Simulation summary

[HSE06] La2SiO4Se (Pbcm), Zr_La center, Wyck. 4d, x/a = 0.38, y/b = 0.54, z/c = 0.25: (2-/3-) level relative to the valence band maximum = 3.51 eV, (2-/3-) level's depth below the conduction band minimum = 0.24 eV
[HSE06] A-type lanthanum oxide, nearest-neighbor Si_La–Sr_La pair: E_bind (energy released on pairing) for Si_La (q = +1) + Sr_La (q = 0) -> (Si_La–Sr_La) (q = +1) = 0.55 eV, E_bind (energy released on pairing) for Si_La (q = +1) + Sr_La (q = -1) -> (Si_La–Sr_La) (q = 0) = 0.31 eV, E_bind (energy released on pairing) for Si_La (q = -1) + Sr_La (q = -1) -> (Si_La–Sr_La) (q = -2) = 0.03 eV
[DD-RSH-CAM] SrTeO4 (strontium tellurate) (Pbcn), V_O center, 8d site (0.21, 0.33, 0.13) (remark: further charges may be stable): (2+/1+) level relative to the valence band maximum = 3.05 eV, (2+/1+) level's depth below the conduction band minimum = 3.48 eV, (1+/0) level relative to the valence band maximum = 3.25 eV, (1+/0) level's depth below the conduction band minimum = 3.28 eV
[HSE06] ordered Mg0.5Zn0.5O (P3m1), Al_Mg center: (1+/0) level relative to the valence band maximum = 3.46 eV, (1+/0) level's depth below the conduction band minimum = 0.08 eV
[r²SCAN with HSE06 band edges] GaAl4P5 (Imm2), Ga vacancy, in the growth that favours it most (remark: further charges may be stable): energy of defect formation with the Fermi level at the gap centre = 3.67 eV
[DD-RSH-CAM] ordered Ga0.5Al0.5Sb (I-42d), Mg_Ga center: (0/1-) level relative to the valence band maximum = 0.02 eV, (0/1-) level's depth below the conduction band minimum = 1.44 eV
[r²SCAN with HSE06 band edges] AgZnPO4 (silver zinc phosphate) (P21/c), V_O center, 4e site at (0.35, 0.67, 0.12), most favorable growth conditions for the defect (remark: further charges may be stable): defect formation energy at the valence band maximum (q = 0) = 2.91 eV
[r²SCAN+rVV10 with HSE06 band edges] Au3NbTe4 (#215), gold-site dysprosium: ZPL for capture of a valence-band hole (initial charge state 0) = 0.80 eV, reorganization energy for hole capture by the q = 0 defect = 0.13 eV, average phonon energy for hole capture in charge state 0 = 11 meV, lower bound on the Huang–Rhys factor S for hole capture in charge state 0 = 11.5, classical hole capture barrier from the configuration coordinate diagram (initial charge 0) = 0.85 eV, emission maximum assuming radiative hole capture by a center of charge 0 = 0.67 eV
[r²SCAN+rVV10 with HSE06 band edges] SrMg2As2 (P-3m1), V_Mg center: (1-/2-) level relative to the valence band maximum = 0.54 eV, (1-/2-) level's depth below the conduction band minimum = 1.41 eV
[HSE06] ordered Mg0.5Zn0.5S(010) surface (Pna21), MgZnS2-terminated, with MgZnS2, pattern: 2 of 2 that end so beneath, from the bulk band edges: electron affinity (EA) = 2.94 eV
[HSE06] ordered Hf0.5Zr0.5O2 (Pc), nearest-neighbor Ga_Hf–Y_Hf pair, ordered alloy (remark: some electrons of Ga_Hf–Y_Hf(-4) may be the host's own; the host may rearrange around Ga_Hf–Y_Hf(-4)): (2-/4-) level relative to the valence band maximum = 5.47 eV, (2-/4-) level's depth below the conduction band minimum = 0.12 eV
[PBE0] wurtzite ZnO (P63mc), N on O's site next to Na on Zn's site: (2+/1-) level relative to the valence band maximum = 1.38 eV